Calculated properties

[HSE06] Sr2NiNbO6 (I4/m): calculated lowest direct bandgap = 1.10 eV
[GW (G₀W₀@r2SCAN)] CaPO3F·2H2O (P-1): calculated lowest direct bandgap = 9.14 eV, Z_VBM = 0.82, quasiparticle renormalization factor Z at the CBM = 0.88
[r2SCAN] Rb3NpO4(OH)2·H2O (P2_1/c): calculated lowest direct bandgap = 1.76 eV, calculated fundamental gap including spin–orbit effects = 1.46 eV
[r2SCAN] Ba2EuB6O12 (R-3): calculated lowest direct bandgap = 0.22 eV